First-principles data

KNa3Al4Te6 in C2/m / r2SCAN+rVV10 / mass density: 3.78 g/cm^3 / decomposition energy ΔE$_d$ (compound minus competing phases): 12 meV per atom / cohesive energy per atom: 3.26 eV/atom
CuCd$_2$AlTe$_4$ in I$\bar{4}$2m / r2SCAN+rVV10 / mass density: 5.60 g/cm^3 / decomposition energy ΔE$_d$ (compound minus competing phases): 14 meV per atom / cohesive energy per atom: 3.01 eV/atom
Sc$_6$GeTe$_5$ in C2/m / r2SCAN+rVV10 / mass density: 5.52 g/cm^3 / decomposition energy ΔE$_d$ (compound minus competing phases): 11 meV per atom / cohesive energy per atom: 4.80 eV/atom / DOS at E$_F$: 0.61 per eV per atom
Pb$_{15}$CoTe$_{24}$ in P1 / r2SCAN+rVV10 / mass density: 7.67 g/cm^3 / decomposition energy ΔE$_d$ (compound minus competing phases): 102 meV per atom / cohesive energy per atom: 3.07 eV/atom
NiZrTe$_2$ in Cmce / r2SCAN+rVV10 / mass density: 6.78 g/cm^3 / decomposition energy ΔE$_d$ (compound minus competing phases): 15 meV per atom / cohesive energy per atom: 4.74 eV/atom / DOS at E$_F$: 0.21 per eV per atom
Th$_5$GeS$_4$ in Immm / r²SCAN / mass density: 9.25 g/cm^3 / decomposition energy ΔE$_d$ (compound minus competing phases): 6 meV per atom / cohesive energy per atom: 6.36 eV/atom / DOS at E$_F$: 0.58 per eV per atom
BaPd2As2 in P4/mmm / r²SCAN / mass density: 7.45 g/cm^3 / decomposition energy ΔE$_d$ (compound minus competing phases): -13 meV per atom / cohesive energy per atom: 4.05 eV/atom / DOS at E$_F$: 0.25 per eV per atom
Ti$_6$O$_2$N$_3$ in C2/m / r²SCAN / mass density: 5.29 g/cm^3 / decomposition energy ΔE$_d$ (compound minus competing phases): 44 meV per atom / cohesive energy per atom: 6.48 eV/atom / DOS at E$_F$: 0.50 per eV per atom
Cu$_{16}$Cd$_7$CoO$_{32}$ in C2 / r2SCAN+U / mass density: 6.69 g/cm^3 / decomposition energy ΔE$_d$ (compound minus competing phases): 25 meV per atom
Sc$_2$ThN$_3$ in P$\bar{3}$m1 / r²SCAN / mass density: 7.57 g/cm^3 / decomposition energy ΔE$_d$ (compound minus competing phases): 147 meV per atom / cohesive energy per atom: 6.61 eV/atom / DOS at E$_F$: 0.24 per eV per atom
CuGe2As3 in Cc / r²SCAN / mass density: 5.46 g/cm^3 / decomposition energy ΔE$_d$ (compound minus competing phases): -12 meV per atom / cohesive energy per atom: 3.44 eV/atom
FeBi2 in I4/mcm / r²SCAN / mass density: 11.04 g/cm^3 / decomposition energy ΔE$_d$ (compound minus competing phases): 361 meV per atom / cohesive energy per atom: 2.71 eV/atom / DOS at E$_F$: 0.66 per eV per atom
Ga$_2$AlN$_3$ in Cmc2$_1$ / r2SCAN+rVV10 / mass density: 5.25 g/cm^3 / decomposition energy ΔE$_d$ (compound minus competing phases): 1 meV per atom / cohesive energy per atom: 5.07 eV/atom
ordered Sn$_{0.25}$Ge$_{0.5}$Si$_{0.25}$ in I$\bar{4}$2d / GGA-PBEsol / mass density: 4.95 g/cm^3 / decomposition energy ΔE$_d$ (compound minus competing phases): 42 meV per atom
HfV$_2$O$_7$ in Pa$\bar{3}$ / r2SCAN+U / mass density: 3.73 g/cm^3 / decomposition energy ΔE$_d$ (compound minus competing phases): -39 meV per atom
SrTiN$_2$ in P4/nmm / r²SCAN / mass density: 4.68 g/cm^3 / decomposition energy ΔE$_d$ (compound minus competing phases): -134 meV per atom / cohesive energy per atom: 5.62 eV/atom
CaFe$_2$(PO$_4$)$_2$ in P2$_1$/c / r2SCAN+U / mass density: 3.73 g/cm^3 / decomposition energy ΔE$_d$ (compound minus competing phases): 7 meV per atom
Nb$_2$CuAl$_3$ in R$\bar{3}$m / r²SCAN / mass density: 6.06 g/cm^3 / decomposition energy ΔE$_d$ (compound minus competing phases): -77 meV per atom / cohesive energy per atom: 5.08 eV/atom / DOS at E$_F$: 0.10 per eV per atom
GaGeSe$_3$ in P$\bar{3}$1m / r2SCAN+rVV10 / mass density: 5.30 g/cm^3 / decomposition energy ΔE$_d$ (compound minus competing phases): 69 meV per atom / cohesive energy per atom: 3.46 eV/atom
CaNi$_2$Cu$_3$ in Cmmm / r²SCAN / mass density: 6.87 g/cm^3 / decomposition energy ΔE$_d$ (compound minus competing phases): -3 meV per atom / cohesive energy per atom: 3.95 eV/atom / DOS at E$_F$: 0.48 per eV per atom
Zn$_2$Ga$_2$S$_5$ in R3m / r2SCAN+rVV10 / mass density: 4.07 g/cm^3 / decomposition energy ΔE$_d$ (compound minus competing phases): 139 meV per atom / cohesive energy per atom: 3.53 eV/atom
Mo$_2$O$_5$ in P4/n / r2SCAN+U / mass density: 4.72 g/cm^3 / decomposition energy ΔE$_d$ (compound minus competing phases): 124 meV per atom
La$_3$AlGe in Pmc2$_1$ / r²SCAN / mass density: 5.69 g/cm^3 / decomposition energy ΔE$_d$ (compound minus competing phases): 45 meV per atom / cohesive energy per atom: 4.46 eV/atom / DOS at E$_F$: 0.38 per eV per atom
TiV$_2$O$_4$ in Fd$\bar{3}$m / r2SCAN+rVV10 / mass density: 4.71 g/cm^3 / decomposition energy ΔE$_d$ (compound minus competing phases): 19 meV per atom / cohesive energy per atom: 6.55 eV/atom
Ca2BiScO6 in P21/c / r²SCAN / mass density: 5.56 g/cm^3 / decomposition energy ΔE$_d$ (compound minus competing phases): -25 meV per atom / cohesive energy per atom: 5.44 eV/atom
Tb$_4$ZnSi$_3$ in Pmm2 / r²SCAN / mass density: 7.26 g/cm^3 / decomposition energy ΔE$_d$ (compound minus competing phases): 7 meV per atom / DOS at E$_F$: 0.45 per eV per atom
InIr2O6 in P21/m / r²SCAN / mass density: 9.56 g/cm^3 / decomposition energy ΔE$_d$ (compound minus competing phases): 88 meV per atom / cohesive energy per atom: 4.80 eV/atom
AgCuHgGeTe$_4$ in I$\bar{4}$ / r²SCAN / mass density: 6.51 g/cm^3 / decomposition energy ΔE$_d$ (compound minus competing phases): -1 meV per atom / DOS at E$_F$: 0.00 per eV per atom
CsTaWO6 in Ima2 / r²SCAN / mass density: 7.00 g/cm^3 / decomposition energy ΔE$_d$ (compound minus competing phases): -42 meV per atom / cohesive energy per atom: 6.47 eV/atom
Nb$_5$Re in Cmmm / r²SCAN / mass density: 10.40 g/cm^3 / decomposition energy ΔE$_d$ (compound minus competing phases): 22 meV per atom / cohesive energy per atom: 6.76 eV/atom / DOS at E$_F$: 0.87 per eV per atom
Ca3Al3SbSi2O14 in P321 / r²SCAN / mass density: 3.66 g/cm^3 / decomposition energy ΔE$_d$ (compound minus competing phases): 3 meV per atom / cohesive energy per atom: 6.05 eV/atom
GdCrTeO$_6$ in P$\bar{3}$1c / r2SCAN+U / mass density: 6.35 g/cm^3 / decomposition energy ΔE$_d$ (compound minus competing phases): -16 meV per atom